## MnP-type palladium monosilicide, biaxially strained by +2.4% in the (010) plane, cell otherwise fixed
PBEsol results
⟨dNN⟩: 2.463 Å
shortest center-to-vertex distance in the Pd coordination polyhedron: 2.463 Å
distance from palladium to the furthest atom in its first coordination sphere: 2.954 Å

## Pd2TeSeS2 (No. 7), +3.6% strain along [001], no Poisson relaxation
HSE06 results
calculated band gap: 1.35 eV

## CoAgNi2Ge4 (No. 6)
PBEsol results
ΔHf: -0.18 eV atom⁻¹

## PbTiO3 (P4mm)
MS2 results
ΔHf: -2.48 eV atom⁻¹
expt.: formation enthalpy = -1198.7 kJ/mol (macedonite, 298.15 K)

## CsCl-type TiRu, +3.6% (111) biaxial strain
MACE-MPA-0 (machine-learned potential) results
E_strained − E_unstrained: 35.71 meV per atom
half-trace of the in-plane stress tensor (compression negative): 10.37 GPa

## Sb2Se2Te, sheet, +1.5% biaxial strain in its plane
PBEsol results
calculated minimum direct band gap: 0.921 eV

## RbKO (P4/nmm)
PBE0@PBE results
calculated minimum direct band gap: 3.719 eV

## Na2Mn2AsSb (P4mm), +2.4% uniaxial strain along [110]
PBEsol results
atomic volume: 21.2 Å^3/atom

## TiAl3N4 (No. 6)
PBE results
calculated band gap: 0.00 eV

## CaFeH3 (No. 221)
SevenNet-l3i5 (machine-learned potential) results
remark: without LO-TO splitting
maximum zone-center phonon frequency (no LO-TO splitting): 953 cm^-1

## Sn2Ge2P2IBr, free-standing 2D crystal, in-plane strain: +0.75%, biaxial
PBEsol results
remark: doubtful
IP: 5.31 eV

## SbTe3 (R3m), at 4 GPa
PBE+D3 results
atomic volume: 29.4 Å^3/atom

## Ir3Co (No. 65), +0.75% (001) biaxial strain
PBE results
calculated band gap: 0.00 eV

## SnGe3Se2Te2 (No. 6), -2% (001) biaxial strain
LDA results
E_strained − E_unstrained: 8.198 meV per atom
half-trace of the in-plane stress tensor (compression negative): -2.734 GPa

## AlSbTe3 (No. 160)
r²SCAN+rVV10 results
remark: doubtful: it includes the strain energy of another functional's geometry
ΔHf: -0.27 eV atom⁻¹

## NaRu3Si2 (No. 191)
PW91 results
total magnetic moment per atom: 0.26 μB per atom

## TaNb3S8 (P2/m)
SevenNet-l3i5 (machine-learned potential) results
polycrystalline shear modulus in the Voigt-Reuss-Hill approximation: 32.50 GPa
E_VRH: 83.24 GPa

## InGaAlAs3 (No. 44)
PBEsol results
unit cell dimension a: 4.103 Å
lattice parameter b: 4.111 Å
c-axis length: 17.43 Å
mass per unit volume: 4.927 g/cc
⟨dNN⟩: 2.491 Å

## In4PAs2Sb (Amm2), +1.6% uniaxial strain along [010]
PBE results
unit cell dimension a: 4.412 Å
lattice parameter b: 8.996 Å
c-axis length: 12.38 Å
mass per unit volume: 5.151 g/cc
⟨dNN⟩: 2.665 Å
shortest center-to-vertex distance in the In coordination polyhedron: 2.627 Å

## ZrTiSi2 (No. 11), biaxially strained by +3% in the (100) plane, cell otherwise fixed
PBE results
DOS within ~0.2 eV of EF: 0.321 states/eV per atom
E_strained − E_unstrained: 29.20 meV per atom
half-trace of the in-plane stress tensor (compression negative): 8.732 GPa

## TiNbCoAl3 (No. 38)
SevenNet-0 (machine-learned potential) results
remark: doubtful: it relaxed to a cell whose proportions differ from the given one's by over 8%
atomic volume: 15.0 Å^3/atom

## SiGe (No. 194)
PET-OMAD-S (machine-learned potential) results
atomic volume: 17.6 Å^3/atom

## RuCo3N (C2)
PBEsol results
total magnetic moment per atom: 0.74 μB per atom

## Ti2CS2 (I4/mmm), at 8 GPa
LDA results
atomic volume: 14.3 Å^3/atom

## Mn3Sn (P63/mmc), no spin
PBE results
atomic volume: 13.4 Å^3/atom

## MoNi (P4/mmm), +1.6% biaxial strain in the (001) plane, other dimensions held
WC results
DOS within ~0.2 eV of EF: 1.099 states/eV per atom
average vF: 3.762 10⁵ m/s

## Sr2RuNbO6 (No. 87), +1.6% (001) biaxial strain
r2SCAN results
DOS within ~0.2 eV of EF: 0.290 states/eV per atom
near-EF spin polarization: -99.79 %
highest spin magnetic moment among all atomic sites: 0.803 μ_B
E_strained − E_unstrained: 5.113 meV per atom
half-trace of the in-plane stress tensor (compression negative): 4.074 GPa

## CdI2-type palladium ditelluride, under +1.12% shear between [1-100] and [0001]
optB88-vdW results
lowest optical phonon frequency at Γ (imaginary shown as negative): 52.77 cm^-1

## GeBiSbTe4, free-standing 2D crystal, in-plane strain: -2%, biaxial
HSE06 results
remark: doubtful: it includes the strain energy of another functional's geometry
E_strained − E_unstrained: -0.439 meV per atom

## BaNi2PAs (No. 99), uniaxially strained by -0.8% along [110]
MACE-MPA-0 (machine-learned potential) results
atomic volume: 19.3 Å^3/atom

## HfPtPd2Ge2 (No. 10), under +1.2% shear between [100] and [010]
PET-OMAD-S (machine-learned potential) results
E_strained − E_unstrained: 0.326 meV per atom
shear stress τ: 0.539 GPa

## K2Sn2Se5 (C2/c)
PBEsol results
hole effective mass (harmonic mean over directions): 0.869 m0